compound & case & method & remark & result \\
\hline
the reaction Ru(EtCp)(dmpd)* + O* → Ru(EtCp)* + CH3C(CH2)CHC(CH2)(CH3)O* on Ru(10-15) & dmpd: 2,4-dimethylpentadienyl & harmonic transition-state theory on r2SCAN+rVV10//rev-vdW-DF2 & the same calculation in rev-vdW-DF2 missed its lab check on barriers; the saddle is only one stage's, and another may be higher; a lower path, on which other bonds change too, may exist; the barrier may be far too high, as the path may not begin at the reactant's lowest pose; DFT didn't follow the whole path & log10(kf/s⁻¹) at 200 °C, per site at unit coverages -25.2; log10(kf/s⁻¹) at 300 °C, per site at unit coverages -18.6; log10(kf/s⁻¹) at 400 °C, per site at unit coverages -14.0; common logarithm of the rate constant of the back reaction in s⁻¹ per site, at 300 °C and unit coverages -24.1 \\
the reaction HI* + O* → OH* + I* on Si-terminated NiSi2(111) & - & harmonic transition-state theory on rev-vdW-DF2 & this method missed its lab check on barriers; the path may rise further; only an estimate, as no saddle converged & log10(kf/s⁻¹) at 200 °C, per site at unit coverages 11.8; log10(kf/s⁻¹) at 300 °C, per site at unit coverages 11.9; log10(kf/s⁻¹) at 400 °C, per site at unit coverages 12.0; common logarithm of the rate constant of the back reaction in s⁻¹ per site, at 300 °C and unit coverages -5.5 \\
Al(CH₃)₂ + NiCl₂ → Al(CH₃)₂Cl + NiCl reaction with all species adsorbed on Al/Ni-terminated NiAl(110) & - & harmonic transition-state theory on RPBE//rev-vdW-DF2 & the saddle is only one stage's, and another may be higher; DFT didn't follow the whole path & log10(kf/s⁻¹) at 200 °C, per site at unit coverages 5.3; log10(kf/s⁻¹) at 300 °C, per site at unit coverages 6.4; log10(kf/s⁻¹) at 400 °C, per site at unit coverages 7.2; common logarithm of the rate constant of the back reaction in s⁻¹ per site, at 300 °C and unit coverages 7.4 \\
Mo(CH₃C(CH₂)(CH₃)N)* → Mo* + CH₃C(CH₂)(CH₃)N* on the Si-terminated Mo₃Si(110) surface & - & harmonic transition-state theory on RPBE//rev-vdW-DF2 & the saddle has no imaginary mode on a rigid slab; an earlier saddle may be higher & log10 of the rate constant of the forward reaction in s⁻¹ at 200 °C 4.9; log10 of the rate constant of the forward reaction in s⁻¹ at 300 °C 6.3; log10 of the rate constant of the forward reaction in s⁻¹ at 400 °C 7.3; common logarithm of the rate constant of the back reaction in s⁻¹ per site, at 300 °C and unit coverages 6.3 \\